Calculated properties

Formula; Symmetry; Theory; Total magnetic moment per atom [μB/atom]
TlScLa6; Fm-3m, no. 225; DFT (r2SCAN); 0.0
V2Nb; Fd-3m, no. 227; DFT-PBE; 0.0